Calculated properties

RPBE//rev-vdW-DF2 gives the reaction CH3C(CH2)C(CH3)CH3* → dmbd* + H* on Ru(0001) (dmbd: 2,3-dimethylbutadiene) (remark: not checked against measurements) a Δ<sub>r</sub>E for separately adsorbed species of -0.55 eV.

r²SCAN+rVV10 gives the reaction O-H* + RuO4 → O-RuO3(OH)* at a full inhibitor layer of octylphosphonic acid (bound by OctPO3H2 + OH* → PC8H18O3* + H2O; 4.1 per nm²), less one molecule per cell, on amorphous SiO<sub>2</sub> surface bearing 4.1 OH groups per nm² (1.45 nm² cell) (remark: not checked against measurements; one patch of a glass that a learned potential made; the reference layer relaxed to a lower form; the slab has a lower form) an E(adsorbed products) − E(separated reactants) of 0.57 eV.

r²SCAN+rVV10//rev-vdW-DF2 gives the splitting of surface-bound AlH(acac) into AlH and acac adsorbates on the Al<sub>3</sub>Sc(111) surface terminated by aluminum and scandium (acac: acetylacetonate) (remark: this method puts whole depositions too far uphill) a Δ<sub>r</sub>E for separately adsorbed species of 0.11 eV.

optB88-vdW//r²SCAN+rVV10 gives the reaction Mo(C6H6)2 → Mo(C6H6)* + C6H6* at a full inhibitor layer of butanethiol (bound by BuSH → C4H9* + S* + ½ H2; 2.7 per nm²) on bare W(110) (1.48 nm² cell) (remark: not checked against measurements; a spectator ligand has slipped on or left its metal; a structure isn't fully relaxed; the inhibitors move aside, over an unknown barrier) an E(adsorbed products) − E(separated reactants) of -1.52 eV.

optB88-vdW//r²SCAN+rVV10 predicts that the reaction O-[C3H9Si]* + MoO2Cl2 → O-MoOCl2(O[C3H9Si])* at a full inhibitor layer of (dimethylamino)trimethylsilane (bound by SiMe3(NMe2) + H* → SiC3H9* + C2H7N; 2.0 per nm²), less one molecule per cell, on β-Si3N4(0001) with 6.0 OH and 6.0 NH per nm² (1.50 nm² cell) (remark: not checked against measurements; the slab has a lower form) has an E(adsorbed products) − E(separated reactants) of -0.47 eV.

rev-vdW-DF2 gives the surface reaction Al(CH<sub>3</sub>)<sub>3</sub>Cl(ads) + MoCl<sub>3</sub>(ads) → Al(CH<sub>3</sub>)<sub>2</sub>Cl(ads) + Mo(CH<sub>3</sub>)Cl<sub>3</sub>(ads) on Mo(111) (remark: this method puts whole depositions too far uphill) a Δ<sub>r</sub>E for separately adsorbed species of -0.91 eV.

optB88-vdW//rev-vdW-DF2 predicts that the loss of one H atom from adsorbed CH<sub>2</sub>CHCHCO to the Rh(211) surface, leaving CHCHCHCO* and H* (remark: not checked against measurements) has a Δ<sub>r</sub>E for separately adsorbed species of -0.02 eV.

r²SCAN+rVV10//rev-vdW-DF2 gives cyclo[C(O)CH<sub>2</sub>CHCHCHCH<sub>2</sub>CH<sub>2</sub>CH]_ad + O_ad → cyclo[C(O)CH<sub>2</sub>CHCHCHCHCH<sub>2</sub>CH]_ad + OH_ad on the (111) surface of Cu (remark: not checked against measurements) a Δ<sub>r</sub>E for separately adsorbed species of -0.36 eV.

RPBE//rev-vdW-DF2 predicts that Ta(CH<sub>3</sub>)<sub>2</sub>NCl<sub>2</sub>* → Ta(CH<sub>3</sub>)<sub>2</sub>Cl<sub>2</sub>* + N* on ε-TaN(10-11) (N-terminated) (remark: this method puts whole depositions too far uphill) has a Δ<sub>r</sub>E for separately adsorbed species of 0.52 eV.

r²SCAN+rVV10 predicts that the reaction Si-H + H2S → Si-SH + H2 of one molecule with one Si-H bond in Si<sub>36</sub>N<sub>22</sub>C<sub>28</sub>H<sub>54</sub> model of a-SiCN:H at 39 at% H (at one 1.49 Å bond picked for a low transition state, with the attacked Si bonded to 1 H, 2 N and 1 C, and the leaving H to 1 Si) (remark: this method missed its lab check on reaction energies; the glass is a bond-switching model) has an energy of reaction (referenced to the free gas and pristine glass, with the byproduct desorbed to the gas phase, negative when favorable) of -0.62 eV.

optB88-vdW//rev-vdW-DF2 gives loss of one H atom from adsorbed SiHOCH<sub>3</sub> to the surface, forming SiOCH<sub>3</sub>* and H*, on Si-terminated NbSi<sub>2</sub>(10-12) (remark: not checked against measurements; the surface itself rearranges) a Δ<sub>r</sub>E for separately adsorbed species of -0.25 eV.

optB88-vdW//rev-vdW-DF2 predicts that the surface reaction Al(CH<sub>3</sub>CH(CH<sub>2</sub>)CH<sub>3</sub>)Cl(ads) → Al(CH<sub>3</sub>CH(CH<sub>2</sub>)CH<sub>3</sub>)(ads) + Cl(ads) on RhAl(110) with Al/Rh termination (remark: this method puts whole depositions too far uphill) has a Δ<sub>r</sub>E for separately adsorbed species of 0.05 eV.

r²SCAN+rVV10//rev-vdW-DF2 gives the surface reaction CH<sub>2</sub>NH<sub>2</sub>_ads → CH<sub>2</sub>_ads + NH<sub>2</sub>_ads over Ni(111) (remark: not checked against measurements) a Δ<sub>r</sub>E for separately adsorbed species of -0.25 eV.

r²SCAN+rVV10 gives the reaction HfCl4 → HfCl3* + Cl* at a full inhibitor layer of trimethoxy(phenyl)silane (bound by SiPh(OMe)3 + H* → SiC8H11O2* + CH4O; 2.5 per nm²) on amorphous HfO2 with 6.7 OH per nm² (1.19 nm² cell) (remark: not checked against measurements; one patch of a glass that a learned potential made) an E(adsorbed products) − E(separated reactants) of 0.46 eV.

rev-vdW-DF2//r²SCAN+rVV10 predicts that the reaction MoCl5 → MoCl4* + Cl* (dissociative adsorption) on pristine TiN(100) surface (1.16 nm² cell) (remark: not checked against measurements) has an overall reaction energy, from the separated reactants to the product of -5.97 eV.

rev-vdW-DF2 on r²SCAN+rVV10 geometries predicts that the reaction Si-O + H2O → Si-OH + H-O of one molecule with one Si-O bond in ZrSiO<sub>4</sub> with an amorphous structure (at one 1.64 Å bond picked for a low transition state, with the attacked Si bonded to 4 O, and the leaving O to 1 Si and 2 Zr at angles of 100° and 137° to the bond) (remark: the same calculation in r2SCAN+rVV10 missed its lab check on reaction energies; a learned potential made the glass; other bonds change too; the search is unsure in glasses with a metal; the attacked bond doesn't fully break) has a reaction energy relative to the gas-phase molecule and the pristine glass (negative = exothermic) of -0.44 eV.

r²SCAN+rVV10//rev-vdW-DF2 predicts that the HfSi(210) surface reaction CH<sub>2</sub>N* → HCN* + H* (Si-terminated slab, cell edges b < c < a) (remark: not checked against measurements) has a Δ<sub>r</sub>E for separately adsorbed species of 0.63 eV.

HSE06-D3(BJ)//r²SCAN+rVV10 predicts that the reaction SiMe2Cl2 → SiMe2Cl* + Cl* (SiMe2Cl2 = dichlorodimethylsilane) on amorphous Al<sub>2</sub>O<sub>3</sub> surface bearing 7.2 OH groups per nm² (1.11 nm² cell) (remark: not checked against measurements; a product has no bond to the surface, and might desorb; one patch of a glass that a learned potential made; the slab has a lower form) has a ΔE<sub>rxn</sub> (separated reactants → adsorbed products, surface annealed) of -1.48 eV.

optB88-vdW//rev-vdW-DF2 predicts that the elementary step RhH(ads) → Rh(ads) + H(ads) on the Si-terminated (011) surface of MnP-type RhSi (axes b < a < c) (remark: this method puts whole depositions too far uphill) has a Δ<sub>r</sub>E for separately adsorbed species of 0.10 eV.

rev-vdW-DF2//r²SCAN+rVV10 gives the reaction Hf(NMe2)4 → C8H23HfN4* + H* (by C-H scission; Hf(NMe2)4 = tetrakis(dimethylamido)hafnium) at a full inhibitor layer of butanethiol (bound by BuSH → C4H9S* + H*; 5.1 per nm²) on bare C54 TiSi<sub>2</sub>(001) surface (1.57 nm² cell) (remark: not checked against measurements; a product has no bond to the surface, and might desorb; the slab has a lower form) an E(adsorbed products) − E(separated reactants) of 1.46 eV.

PBE0-D3(BJ) on r²SCAN+rVV10 geometries predicts that the reaction Zr-O + H2O → Zr-OH + H-O of one molecule with one Zr-O bond in amorphous ZrO2 (at one 2.05 Å bond picked as typical, with the attacked Zr bonded to 6 O, and the leaving O to 3 Zr at angles of 99° and 125° to the bond) (remark: the same calculation in r2SCAN+rVV10 missed its lab check on reaction energies; a learned potential made the glass; other bonds change too; the search is unsure in glasses with a metal; the attacked bond doesn't fully break) has a reaction energy relative to the gas-phase molecule and the pristine glass (negative = exothermic) of 0.16 eV.

rev-vdW-DF2 predicts that CH<sub>3</sub>NCH<sub>2</sub>CHN(CH<sub>2</sub>)CH<sub>3</sub>* → CH<sub>3</sub>NCH<sub>2</sub>CH* + CH<sub>3</sub>NCH<sub>2</sub>* on Ni/Si-terminated NiSi(111) (remark: not checked against measurements) has a Δ<sub>r</sub>E for separately adsorbed species of -1.42 eV.

RPBE//r²SCAN+rVV10 gives the reaction 2 Sb (top layer) → Sb2(g) + a dimer vacancy (desorption of a group V dimer) at the two atoms of one dimer (bare Sb and bare Sb) on clean Si(001)-2×1, strained by +3.0% in its plane (2.51 nm² cell) (remark: not checked against measurements) a reaction energy to the separated products of 4.59 eV.

RPBE//rev-vdW-DF2 predicts that the formation of cyclo[CH<sub>2</sub>CH<sub>2</sub>CH<sub>2</sub>CHCH]* and H* from cyclo[CH<sub>2</sub>CH<sub>2</sub>CH<sub>2</sub>CH<sub>2</sub>CH]* on the Si termination of PtSi(011) (lattice constants b < a < c) (remark: not checked against measurements) has a Δ<sub>r</sub>E for separately adsorbed species of -0.24 eV.

optB88-vdW//rev-vdW-DF2 predicts that the loss of one Cl atom from adsorbed Al(CH<sub>3</sub>)Cl to the Al/Ni-terminated NiAl(110) surface, leaving Al(CH<sub>3</sub>)* and Cl* (remark: this method puts whole depositions too far uphill) has a Δ<sub>r</sub>E for separately adsorbed species of 0.45 eV.

rev-vdW-DF2//r²SCAN+rVV10 gives the reaction Cl* + Si2H6 → SiH3* + SiH3Cl on silicon (100) surface, 2×1 dimer reconstruction, with one chlorine atom on each dimer atom (1.18 nm² cell) (remark: not checked against measurements; the gaseous product is hardly bound there) an E(adsorbed products) − E(separated reactants) of -0.13 eV.

optB88-vdW//rev-vdW-DF2 gives the AlH<sub>3</sub>* → AlH<sub>2</sub>* + H* step on the Al-terminated γ-TiAl(110) slab (remark: this method puts whole depositions too far uphill) a Δ<sub>r</sub>E for separately adsorbed species of -0.41 eV.

rev-vdW-DF2 predicts that the loss of one H atom from adsorbed CH<sub>3</sub>CCH to the Ir(111) surface, leaving CH<sub>3</sub>CC* and H* (remark: not checked against measurements) has a Δ<sub>r</sub>E for separately adsorbed species of 0.49 eV.

rev-vdW-DF2 predicts that the reaction cyclo[CH(SiH3)CHCHCHCH]* → cyclo[CH(SiH2)CHCHCHCH]* + H* on Si-terminated TiSi(210) (axes b < c < a) (remark: not checked against measurements) has a Δ<sub>r</sub>E for separately adsorbed species of -0.02 eV.

r²SCAN+rVV10//rev-vdW-DF2 predicts that loss of one H atom from adsorbed CHC to the surface, forming C2* and H*, on Si-terminated Mo<sub>5</sub>Si<sub>3</sub>(110) (remark: not checked against measurements) has a Δ<sub>r</sub>E for separately adsorbed species of 0.91 eV.

r²SCAN on r²SCAN+rVV10 geometries predicts that the reaction As-Se + H2O → As-OH + H-Se of one molecule with one As-Se bond in amorphous As2Se3 (at one 2.52 Å bond picked for a low transition state, with the attacked As bonded to 3 Se, and the leaving Se to 2 As at an angle of 87° to the bond) (remark: the same calculation in r2SCAN+rVV10 missed its lab check on reaction energies; a learned potential made the glass; includes a lasting rearrangement of the glass) has a reaction energy relative to the gas-phase molecule and the pristine glass (negative = exothermic) of 0.41 eV.

rev-vdW-DF2//r²SCAN+rVV10 predicts that the reaction N-AlMe(OiPr)* + H → N-AlMe(OCMe2)* + H2 (hydrogen abstraction by a radical; following N-H* + AlMe2(OiPr) → N-AlMe(OiPr)* + CH4; the grafted Al is bonded to one N and one NH2 of the surface) on AlN(10-10), with one NH2 on each top Al and one H on each top N (0.93 nm² cell) (remark: not checked against measurements) has a reaction energy after desorption of the gaseous product, relative to the separated reactants of -0.70 eV, a product-complex energy relative to the separated reactants (products adsorbed, not yet desorbed) of -0.77 eV and an E<sub>des</sub> of the gaseous product of 0.07 eV.